WC gives RbGaAsH in P3m1 a V/N of 22.5 A^3/atom.
MS0 predicts that W3Al2 in No. 127 has a N(E) within ~0.2 eV of E_F of 0.686 states/eV per atom.
DFT-LDA predicts that WRu2Ir in No. 63 has a N(E) within ~0.2 eV of E_F of 0.652 states/eV per atom.
DFT (PBEsol) predicts that K4Na2Li2TeSe3 in No. 42 has an electron effective mass of 0.24 m₀.
vdW-DF3-opt2 gives Ti6MoWGe4 in No. 12 a formation enthalpy of -0.50 eV/atom.
r²SCAN+D3(BJ)-ATM gives SnSi3Ge2N8 in No. 6 an electron effective mass of 0.36 m₀.
PET-OMat-S (machine-learned potential) gives Nb2V2Au3 in P3m1 (remark: not the ground state) a K_0 of 154 GPa.
HSE06 hybrid DFT predicts that Sc2In2GaN5 in R3m (remark: doubtful) has an electron effective mass of 0.22 m₀.
r²SCAN+D3(BJ) predicts that AuC2N3 in No. 63 (remark: without LO-TO splitting) has a top zone-centre optical mode of 2436 cm⁻¹.
r²SCAN+rVV10 predicts that Co2CrS4 in No. 111 (remark: doubtful: the run may have ended in a false, metastable or unconverged electronic or spin state) has a largest normal-mode wavenumber at the simulation cell's Brillouin-zone center of 494.8 cm⁻¹.
vdW-DF-cx gives Ba3PtN in No. 221 (remark: doubtful: it includes the strain energy of another functional's geometry) a formation enthalpy of -0.46 eV/atom.
HSE06 hybrid DFT gives La6IrO12 in R-3 a maximum site-projected spin moment of 1.492 μB.
G0W0+BSE predicts that CsIF6 in No. 148 has a binding energy of the lowest Q = 0 exciton of 2.285 eV, an E_opt (first bright exciton) of 5.126 eV and a refractive index at 589 nm including excitonic effects of 1.589.
DFT (PBEsol) predicts that Au3Zn2 in No. 71 has a N(E) within ~0.2 eV of E_F of 0.244 states/eV per atom, a Voigt–Reuss–Hill shear modulus of 28.15 GPa, a Hill-averaged Young's modulus of 79.43 GPa, a Poisson's ratio from the Hill-averaged bulk and shear moduli of 0.411, a longitudinal sound speed in the polycrystalline material of 3.485 km/s and a polycrystalline shear wave velocity of 1.358 km/s.
HSE06 hybrid DFT gives Co2TaSi2 in No. 139 a calculated E_g of 0.00 eV.
optB86b-vdW gives Ti2PdAg in No. 225 (remark: doubtful: it includes the strain energy of another functional's geometry) a formation enthalpy of -0.14 eV/atom.
r2SCAN meta-GGA gives BaAl2Te4 in No. 66 a minimum optical phonon frequency ω_min at the Γ point (imaginary modes negative) of 30.21 cm⁻¹, a mean phonon thermal conductivity κ_ph at a temperature of 300 K of 1.599 W m-1 K-1 and a mean phonon thermal conductivity κ_ph at room temperature, excluding phonon-isotope scattering of 1.616 W m-1 K-1.
HSE06 hybrid DFT gives Hf2RhNiCu2Al2 in No. 115 a V/N of 14.8 A^3/atom.
HSE06 hybrid DFT predicts that TaSe4 in No. 124 has a calculated E_g of 0.00 eV.
DFT-LDA predicts that ZrW in No. 227 has a V/N of 17.6 A^3/atom.
RPA@r²SCAN predicts that TaNbCo4B4 in No. 65 has a mixing enthalpy with respect to I4/mmm NbCo2B2 and I4/mmm TaCo2B2 of 1.323 meV per atom.
r2SCAN meta-GGA gives PtMn in P4/mmm (+2.25% biaxial strain in the (110) plane) a total magnetic moment per atom of 0.00 Bohr magnetons per atom.
DFT (PBEsol) gives TaMo2N in No. 12 a polycrystalline shear wave velocity of 3.127 km/s and a θ_D^el of 440.6 K.
DFT (PBEsol) gives Ti2ZnSi in P4/mmm (remark: doubtful) an intraband plasma energy for polarisation parallel to the c axis of 2.918 eV and a c-axis resistivity–mean free path product of 28.22 10⁻¹⁶ Ω m².
HSE06 hybrid DFT predicts that ScInPbCl6 in No. 149 (using the ScInPbBr6 cell parameters) (remark: without LO-TO splitting) has a top zone-centre optical mode of 251 cm⁻¹.
r²SCAN+SOC gives Cu3GeN in No. 221 a N(E) within ~0.2 eV of E_F of 0.460 states/eV per atom.
r2SCAN meta-GGA gives CaRhNiSi2 in I-4m2 (+2.4% uniaxial strain along [110]) a strain averaged over the two transverse directions of -0.691 %.
DFT (PBEsol) predicts that ScSbCo2O6 in R3 (remark: not the ground state) has a V/N of 10.9 A^3/atom.
HSE06 hybrid DFT gives Pt2CuGa in No. 139 (remark: doubtful: it includes the strain energy of another functional's geometry) a formation enthalpy of -0.65 eV/atom.
r²SCAN+SOC predicts that BaPdZn2In in No. 44 (external pressure of 2 GPa) has a N(E) within ~0.2 eV of E_F of 0.497 states/eV per atom.
DFT-LDA predicts that Kr in No. 223 (external pressure of 6 GPa) (remark: without LO-TO splitting) has a top zone-centre optical mode of 196 cm⁻¹.
mBEEF gives LiNbOsPb in No. 216 a hole effective mass (harmonic mean over directions) of 0.466 m₀.